{"formula": "Fe5K17O16", "sg": "Cm", "xc": "r2SCAN+U", "effective DOS N_v (T = 300 K) [cm^-3]": 8.3e+20, "energy separation to the next valence band of the same spin [eV]": 0.00, "energy distance to the opposite-spin VBM [eV]": 0.36}
{"formula": "TlNO2 (thallium nitrite)", "sg": "P3_121", "xc": "HSE06 hybrid DFT", "calculated direct gap E_g^dir [eV]": 3.02, "bandgap calculated with spin–orbit coupling (SOC) [eV]": 2.87, "calculated SOC-corrected minimum direct gap [eV]": 2.88}
{"formula": "CaHIO", "sg": "C2/m", "xc": "r2SCAN+rVV10", "cell volume per atom [A^3/atom]": 21}
{"formula": "Fr4CdAs2", "sg": "R-3m", "xc": "r2SCAN+rVV10", "m_n* parallel to the (001) plane [mₑ]": 0.22, "m_e* along c [mₑ]": 0.24}